Computed values

## OH-terminated α-cristobalite SiO2(101) with 4.9 single Si-OH groups per nm², band of the Si-O stretch of OH bonded to Si (mixed with the bend of OH bonded to Si; motion of the slab's own bonds; the lower in wavenumber of 2 such; 2 modes per cell) at the reacting site before the step O-SiMe3* + AlMe2(OiPr) → O-AlMe(OiPr)* + SiMe4 (earlier: SiMe3(NMe2) binds at O-H and loses NMe2 as HNMe2), cell area 1.6 nm²
r²SCAN+rVV10 results
average interatomic distance in the bonds that stretch: 1.630 Å
Cartesian interatomic force constant along the bond: 26.3 eV/Å²
contribution of the assigned motion to the band: 50 %